DFT (PBEsol) run on ZrTiO₄ (space group #65), +0.8% biaxial strain in the (100) plane finished: lowest zone-center optical phonon frequency (negative if imaginary) = -216.6 cm⁻¹
EAM (force field) run on W₃Ag (space group #10) finished: lowest zone-center optical phonon frequency (negative if imaginary) = 83.85 cm⁻¹
PET-OMAD-S (machine-learned potential) run on HfZr5N6 (space group C2/m) finished: lowest zone-center optical phonon frequency (negative if imaginary) = 124.7 cm⁻¹
PET-MAD-S 1.6 (machine-learned potential) run on cadmoselite (CdSe), +1.6% biaxial strain in the (0001) plane finished: lowest zone-center optical phonon frequency (negative if imaginary) = 35.91 cm⁻¹
SevenNet-l3i5 (machine-learned potential) run on TiMoN₂ (space group #25) finished: lowest zone-center optical phonon frequency (negative if imaginary) = 109.8 cm⁻¹
MACE-MPA-0+D3(BJ) (machine-learned potential) run on WMoSe₂Te₂ (space group #156), -2.4% uniaxial strain along [1-100], other dimensions held finished: lowest zone-center optical phonon frequency (negative if imaginary) = 17.66 cm⁻¹
DFT (PBE) run on PbSiGe₂ (space group #115) finished: lowest zone-center optical phonon frequency (negative if imaginary) = 53.49 cm⁻¹
PET-OMat-S (machine-learned potential) run on ZrTi₂N₃ (space group #164), at 7.5 GPa finished: lowest zone-center optical phonon frequency (negative if imaginary) = 155.5 cm⁻¹
SevenNet-0 (machine-learned potential) run on In₂GaP₃ (space group #9) finished: lowest zone-center optical phonon frequency (negative if imaginary) = 65.95 cm⁻¹
GFN1-xTB (tight binding) run on rutile (TiO₂) finished: lowest zone-center optical phonon frequency (negative if imaginary) = -175.0 cm⁻¹
CHGNet 0.3.0 (machine-learned potential) run on K3Cl2Br (space group P-3m1), +2% biaxial strain in the (0001) plane finished: lowest zone-center optical phonon frequency (negative if imaginary) = 65.40 cm⁻¹
PET-MAD-S 1.6 (machine-learned potential) run on CsAgO (space group #139), -1% biaxial strain in the (001) plane finished: lowest zone-center optical phonon frequency (negative if imaginary) = 31.57 cm⁻¹
MACE-MPA-0 (machine-learned potential) run on GeSi₂S₆ (space group #21) finished: lowest zone-center optical phonon frequency (negative if imaginary) = -73.67 cm⁻¹
MEAM (force field) run on L12 PdCu3 (space group Pm-3m), +1% biaxial strain in the (111) plane finished: lowest zone-center optical phonon frequency (negative if imaginary) = 119.9 cm⁻¹
DFT (PBEsol) run on GaAs, +2% uniaxial strain along [111] finished: lowest zone-center optical phonon frequency (negative if imaginary) = 254.2 cm⁻¹
MACE-MPA-0 (machine-learned potential) run on SmNiFeGa₂ (space group #119) (remark: not the ground state) finished: lowest zone-center optical phonon frequency (negative if imaginary) = 60.01 cm⁻¹